Calculated properties

| formula | system | method | remark | electron barrier (interface that the polarization points away from) [eV] | electron barrier (interface that the polarization points toward) [eV] | hole barrier (interface that the polarization points away from) [eV] | hole barrier (interface that the polarization points toward) [eV] |
|---|---|---|---|---|---|---|---|
| short-circuited TiN(111)/Hf0.5Zr0.5O2(001)/TiN(111) capacitor with a polar Pca2_1 film and Ti-terminated electrodes | 8 cation planes thick, ordered alloy, rock-salt TiN strained to fit the film, abrupt single-domain model, polarization counted from cubic fluorite, with W in place of all the outermost cations and 1 O added for each outermost cation at its top interface, polarized toward the top interface | RPBE on r²SCAN+rVV10 geometries | the same calculation in HSE06 missed its lab check; sensitive to spin | 0.94 | 2.08 | 3.27 | 2.14 |